Simulation summary

La1 Lu1 Sb1 Te1 (space group R3m)
functional: PBEsol
direction-averaged ρλ: 19.95 10⁻¹⁶ Ω m²
(ρλ)_ab: 20.98 10⁻¹⁶ Ω m²
out-of-plane (c-axis) ρλ product: 18.18 10⁻¹⁶ Ω m²
VRH Poisson's ratio: 0.278
polycrystalline longitudinal sound velocity: 3.719 km/s
speed of sound (shear waves, polycrystal): 2.063 km/s